Calculated properties

[r²SCAN] BaMo2O5 (space group P2/m, monoclinic): shear modulus = 123 GPa, Young's modulus = 305 GPa
[r²SCAN] Dy2O3 (space group P-3m1): shear modulus = 54 GPa, Young's modulus = 146 GPa; vs experiment: Dy2O3 (Ia-3): shear modulus 65 GPa (ceramic, 298 K, extrapolated to zero porosity), Young's modulus 170.5 GPa (ceramic, pore-free)
[r²SCAN] LaPt4Au (space group F-43m, cubic): shear modulus = 66 GPa, Young's modulus = 175 GPa
[r2SCAN+U] TaV2O6 (space group P1): shear modulus = 76 GPa, Young's modulus = 195 GPa